Br6K2Te (#225), at 2 GPa / SCAN / CBM effective mass 0.28 m₀
MoSe2, sheet, +0.75% biaxial strain in its plane / LDA / CBM effective mass 0.47 m₀
KO3Br (R3m), -3% biaxial strain in the (0001) plane, other dimensions held / PBE+D3 / CBM effective mass 0.62 m₀
3R-MoS2, -1% biaxial strain parallel to (0001) / PBEsol / CBM effective mass 0.56 m₀ [lab value: MoS2 (P63/mmc): electron mass = 0.85 m_e (approximate, electron-doped surface layer, density of order 1e13 cm-2, ARPES)]
CdZnW2O8 (P2) / PBEsol (remark: doubtful) / CBM effective mass 1.88 m₀
O6Si2Zr (#21) / PBE / CBM effective mass 0.64 m₀
AsCa3I3 perovskite / WC / CBM effective mass 0.33 m₀
Y4Sc2InGaN8 (Pm) / PBE / CBM effective mass 0.33 m₀